DFT results

| Compound | Case | Method | Remark | Arrhenius activation energy of the reaction from the adsorbed state (400 °C) [eV] | Log10 of the rate constant of the reaction from the adsorbed state in s⁻¹ (400 °C) | Log10 of the forward rate per site in s⁻¹, ignoring the reverse reaction (400 °C) |
|---|---|---|---|---|---|---|
| TiN(100) (clean surface) | reaction MoCl5 → MoCl4* + Cl* at a full inhibitor layer of octylphosphonic acid (bound by OctPO3H2 → PC8H18O3* + ½ H2; 5.0 per nm²), 10 Pa gas pressure, 1.78 nm² cell | transition-state theory on rev-vdW-DF2//r2SCAN+rVV10 | not checked against measurements; an unconfirmed saddle; the adsorbed precursor is ionized, so this holds only at about one per cell; with estimated vibrations | 1.31 | 1.0 | -6.3 |